MgO, N_O–N_O complex, charge +1, spin 1/2, about D2h symmetry by DD-PBE0 on HSE06 geometries (remark: this charge is never the stable one) → total net spin on magnesium atoms 0.10 electrons, total net spin on nitrogen atoms 0.86 electrons, total net spin on oxygen atoms 0.04 electrons
monoclinic ZrO2, Mg_Zr–N_O complex, 0 charge state, spin-1/2, at the O site with 3 Zr neighbors at an average distance of 2.09 Å, near-C1 symmetry by DD-PBE0 on HSE06 geometries → total net spin on magnesium atoms 0.01 electrons, total net spin on nitrogen atoms 0.70 electrons, total net spin on oxygen atoms 0.29 electrons, total net spin on zirconium atoms 0.00 electrons
rutile (TiO2), Mg_Ti–V_O complex, q = +1, S = 1/2, approximately C1 symmetry by r²SCAN on HSE06 geometries (remark: this charge is never the stable one) → total net spin on magnesium atoms -0.01 electrons, total net spin on oxygen atoms 1.07 electrons, total net spin on titanium atoms -0.07 electrons